[r2SCAN] (001)-oriented RhTi5 surface (P4/mmm) (remark: on the first side of (001), next to Ti): barrier to splitting adsorbed CH4 in r2SCAN = 0.66 eV, barrier to splitting gaseous CH4 in r2SCAN = 0.54 eV, energy of CH4's fragments side by side in r2SCAN = -0.85 eV, transition-state energy for splitting CH4 in r2SCAN = 0.54 eV
[r2SCAN] (001)-oriented TbSe2 surface (P4/nmm) (remark: on (001), C next to Tb, H to Se): barrier to splitting adsorbed CH4 in r2SCAN = 2.64 eV, barrier to splitting gaseous CH4 in r2SCAN = 2.565 eV, energy of CH4's fragments side by side in r2SCAN = 2.42 eV, transition-state energy for splitting CH4 in r2SCAN = 2.57 eV
[r2SCAN] (0001)-oriented Zn17Yb2 surface (R-3m) (remark: on the YbZn3 side of (0001), C next to Yb, H to Yb and Zn): barrier to splitting adsorbed CH4 in r2SCAN = 1.50 eV, barrier to splitting gaseous CH4 in r2SCAN = 1.298 eV, transition-state energy for splitting CH4 in r2SCAN = 1.30 eV
[r2SCAN] (0001)-oriented SnAl5Ba5 surface (P-6m2) (remark: on the Ba side of (0001), C next to Ba, H to Al and Ba): barrier to splitting adsorbed CH4 in r2SCAN = 1.35 eV, barrier to splitting gaseous CH4 in r2SCAN = 1.232 eV, energy of CH4's fragments side by side in r2SCAN = 0.24 eV, transition-state energy for splitting CH4 in r2SCAN = 1.23 eV
[r2SCAN] Ba6Ga7O16 (I-43d), (100) surface (remark: on the BaO2 side of (100), C next to Ba, H to Ba and O): barrier to splitting adsorbed CH4 in r2SCAN = 0.92 eV, barrier to splitting gaseous CH4 in r2SCAN = 0.698 eV, transition-state energy for splitting CH4 in r2SCAN = 0.70 eV
[r2SCAN] (11-20)-oriented ordered Ga0.5Al0.5Sb surface (R3m) (remark: on (11−20), C next to Al, H to Al and Sb): barrier to splitting adsorbed CH4 in r2SCAN = 1.54 eV, barrier to splitting gaseous CH4 in r2SCAN = 1.46 eV, energy of CH4's fragments side by side in r2SCAN = 0.55 eV, transition-state energy for splitting CH4 in r2SCAN = 1.46 eV
[r2SCAN] (010)-oriented wurtzite-stannite CdCu2GeS4 surface (Pmn21) (remark: on (010), C next to Cu, H to Cu and S): barrier to splitting adsorbed CH4 in r2SCAN = 2.37 eV, barrier to splitting gaseous CH4 in r2SCAN = 2.27 eV, energy of CH4's fragments side by side in r2SCAN = 2.25 eV, transition-state energy for splitting CH4 in r2SCAN = 2.27 eV
[r2SCAN] (001)-oriented CrB-type AlHf surface (remark: on (001), next to Hf): barrier to splitting adsorbed CH4 in r2SCAN = 0.72 eV, barrier to splitting gaseous CH4 in r2SCAN = 0.58 eV, energy of CH4's fragments side by side in r2SCAN = -0.47 eV, transition-state energy for splitting CH4 in r2SCAN = 0.58 eV
[r2SCAN] (0001)-oriented Hf5Ge3 surface (P63/mcm) (remark: on the Hf side of (0001), next to Hf): barrier to splitting adsorbed CH4 in r2SCAN = 0.45 eV, barrier to splitting gaseous CH4 in r2SCAN = 0.151 eV, energy of CH4's fragments side by side in r2SCAN = -1.41 eV, transition-state energy for splitting CH4 in r2SCAN = 0.15 eV
[r2SCAN] (0001)-oriented Zn16Pr2Li surface (R3m) (remark: on the PrZn3 side of (0001), C next to Pr, H to Pr and Zn): barrier to splitting adsorbed CH4 in r2SCAN = 1.56 eV, barrier to splitting gaseous CH4 in r2SCAN = 1.309 eV, energy of CH4's fragments side by side in r2SCAN = 0.89 eV, transition-state energy for splitting CH4 in r2SCAN = 1.31 eV
[r2SCAN] (001)-oriented ZnLa3Si3 surface (Imm2) (remark: on the first side of (001), C next to La, H to La and Si): barrier to splitting adsorbed CH4 in r2SCAN = 0.92 eV, barrier to splitting gaseous CH4 in r2SCAN = 0.815 eV, energy of CH4's fragments side by side in r2SCAN = 0.13 eV, transition-state energy for splitting CH4 in r2SCAN = 0.81 eV
[r2SCAN] (001)-oriented ordered Hf0.2Zr0.8N surface (I4/m) (remark: on (001), C next to Hf, H to Hf and N): barrier to splitting adsorbed CH4 in r2SCAN = 1.29 eV, barrier to splitting gaseous CH4 in r2SCAN = 1.143 eV, transition-state energy for splitting CH4 in r2SCAN = 1.14 eV
[r2SCAN] (010)-oriented SnCdCu2Te3S surface (Cm) (remark: on (010), next to Cu): barrier to splitting adsorbed CH4 in r2SCAN = 1.84 eV, barrier to splitting gaseous CH4 in r2SCAN = 1.705 eV, transition-state energy for splitting CH4 in r2SCAN = 1.70 eV
[r2SCAN] (001)-oriented AuY5Te4 surface (I4/m) (remark: on (001), C next to Y, H to Au and Y): barrier to splitting adsorbed CH4 in r2SCAN = 1.06 eV, barrier to splitting gaseous CH4 in r2SCAN = 0.886 eV, energy of CH4's fragments side by side in r2SCAN = -0.05 eV, transition-state energy for splitting CH4 in r2SCAN = 0.89 eV
[r2SCAN] (10-11)-oriented Zn3RuEr2 surface (R-3m) (remark: on (10−11), C next to Er, H to Er and Zn): barrier to splitting adsorbed CH4 in r2SCAN = 0.85 eV, barrier to splitting gaseous CH4 in r2SCAN = 0.603 eV, energy of CH4's fragments side by side in r2SCAN = -0.63 eV, transition-state energy for splitting CH4 in r2SCAN = 0.60 eV
[r2SCAN] (112)-oriented CuAu-I ordered In0.5Ga0.5As surface (remark: on (112), C next to Ga, H to As): barrier to splitting adsorbed CH4 in r2SCAN = 1.83 eV, barrier to splitting gaseous CH4 in r2SCAN = 1.731 eV, energy of CH4's fragments side by side in r2SCAN = 0.34 eV, transition-state energy for splitting CH4 in r2SCAN = 1.73 eV